We ran r2SCAN on Sc_i^{×} in ScHfZr6 (Amm2, no. 38) (32-atom cell, chemical potentials of the pure elements) and found that its E_f is 2.91 eV.
When v_N^{×} in KAg3CdC6N6 (P312, no. 149) (34-atom cell, chemical potentials of the pure elements) is calculated with PBEsol, the E_f is 5.58 eV.
We ran HSE06 on v_K^{×} in KGaSb4 (Pnma, no. 62) (48-atom cell, chemical potentials of the pure elements) (remark: doubtful: it includes the strain energy of another functional's geometry) and found that its E_f is 2.25 eV.
When Y_i^{×} in Y5Ni2As (Fmmm, no. 69) (32-atom cell, chemical potentials of the pure elements) is calculated with PET-MAD-S 1.6 (machine-learned potential), the E_f is 3.41 eV.
When v_N^{×} (site 3 of 4) in Zr5Ti3N4 (Pmm2, no. 25) (36-atom cell, chemical potentials of the pure elements) is calculated with r²SCAN+D3(BJ), the E_f is 4.68 eV.
When Ag_Rh^{×} (site 2 of 3) in Sr2Rh4AgSn3 (P-4m2, no. 115) (30-atom cell, chemical potentials of the pure elements) is calculated with r2SCAN, the E_f is 1.19 eV.
When a neutral Co-on-B antisite in MnCo3B2 (Fmm2) (36-atom cell, from the pure elements) is calculated with MACE-MPA-0 (machine-learned potential), the E_f is 2.53 eV.
We ran vdW-DF2 on v_In^{×} (7-fold site) in Ba3Mg2In7 (C2/m, no. 12) (36-atom cell, chemical potentials of the pure elements) (remark: doubtful: it includes the strain energy of another functional's geometry) and found that its E_f is 0.28 eV.